When Sc4O3SeS2 (C2, No. 5) is calculated with GGA-PBE, the V/N is 17 A^3/atom.
We ran GGA-PBE on the (10-10) surface of wurtzite InAs (P63mc) (7.6 Å film) and found that its ionization energy is 4.9 eV. In the lab, InAs (F-43m) shows an ionisation energy of 5.31 eV (photothreshold).
When ReLiSrBaO6 (F-43m, No. 216) is calculated with GGA-PBEsol (remark: doubtful), the hole eff. mass (directional harmonic avg.) is 1.807 m_e.
We ran GGA-PBE on a (111)-oriented surface of AuCo3 (Pm-3m, No. 221) (film thickness 8.4 Å) and found that its highest spin moment of any atom is 1.880 Bohr magnetons.